hybrid DFT (HSE06) predicts that MnFe3PtNi3 intermetallic (P4mm) has a calculated band gap E_g of 0.00 eV.
OFR2 predicts that Ba substituting for Sr in SrIrRh2Ga4 intermetallic (R-3m) (1 in every 4 substituted) (remark: doubtful: it includes the strain energy of another functional's geometry) has a substitution energy of 0.15 eV.